Computed values

## MoRuN (P4/nmm)
r2SCAN results
density ρ: 10.22 g cm⁻³
nearest-neighbor distance averaged over all atoms: 2.258 Å
unit-cell parameter a: 2.834 Å
c-axis lattice parameter: 8.538 Å
average distance from the Mo site to its 5 nearest neighbors: 2.126 Å

## ordered GaP0.5Sb0.5 (P3m1)
PBEsol results
density ρ: 5.024 g cm⁻³
nearest-neighbor distance averaged over all atoms: 2.434 Å
unit-cell parameter a: 4.068 Å
c-axis lattice parameter: 6.739 Å
average distance from the Ga site to its 4 nearest neighbors: 2.507 Å

## Si4Ge3C (P-43m)
PBEsol results
density ρ: 3.964 g cm⁻³
nearest-neighbor distance averaged over all atoms: 2.143 Å
unit-cell parameter a: 5.234 Å
average nearest-neighbor distance around C (CN = 4): 2.010 Å
average nearest-neighbor distance around Ge (CN = 4): 2.364 Å

## Nb (Im-3m)
PBEsol results
density ρ: 8.805 g cm⁻³
nearest-neighbor distance averaged over all atoms: 2.834 Å
unit-cell parameter a: 3.272 Å
average nearest-neighbor distance around Nb (CN = 8): 2.834 Å
experiment: density = 8.57 g/cm³ (cubic, 298 K), a = 3.301 Å (bcc, 293 K, hydrogen-free)

## SrGe4 (I4/mmm)
PBEsol results
density ρ: 5.649 g cm⁻³
nearest-neighbor distance averaged over all atoms: 2.776 Å
unit-cell parameter a: 4.881 Å
c-axis lattice parameter: 9.333 Å
first-shell ⟨d⟩ at the Ge site: 2.644 Å

## IrCu (Pmmn)
PBEsol results
density ρ: 16.32 g cm⁻³
nearest-neighbor distance averaged over all atoms: 2.577 Å
unit-cell parameter a: 2.679 Å
lattice parameter b: 3.739 Å
c-axis lattice parameter: 5.196 Å
average distance from the Ir site to its 12 nearest neighbors: 2.644 Å

## C15 TaV2 (Fd-3m), +1% biaxial strain in the (001) plane
PBEsol results
density ρ: 10.64 g cm⁻³
nearest-neighbor distance averaged over all atoms: 2.626 Å
shortest bond length from V to its first coordination sphere: 2.489 Å
distance from vanadium to the furthest atom in its first coordination sphere: 2.518 Å
strain along the (001) plane normal: -1.287 %

## CaCP2 (R-3m)
r2SCAN results
density ρ: 1.751 g cm⁻³
nearest-neighbor distance averaged over all atoms: 1.966 Å
unit-cell parameter a: 4.600 Å
c-axis lattice parameter: 17.70 Å
first-shell ⟨d⟩ at the P site: 1.633 Å